Compound & Space group & System & Functional & Remark & Surface energy σ [J/m2] \\
\hline
RbLiSe (100) surface & No. 129 & thickness t = 11.4 Å & LDA & doubtful: it includes the strain energy of another functional's geometry & 0.45 \\